DFT results

| Compound | System | Functional | Remark | Ag local moment for q = +3 (PAW sphere) [μB] | Ag local moment for q = -1 (PAW sphere) [μB] |
|---|---|---|---|---|---|
| C-type lanthanum sesquioxide | Ag-for-La substitution (Ag_La), on the 24d site with 6 O neighbours at a mean 2.45 Å | r2SCAN | the spin is unsure; this charge state isn't settled | 0.00 | 0.37 |